Computed values

formula & space group & functional & lowest Γ-point phonon frequency excluding acoustic modes (imaginary reported as negative) [cm⁻¹] \\
\hline
Ta3Co2Ga3 & P-62m & PET-OMat-S (machine-learned potential) & 93.85 \\
In3GeBi & P21/m, No. 11 & MACE-MPA-0 (machine-learned potential) & 21.40 \\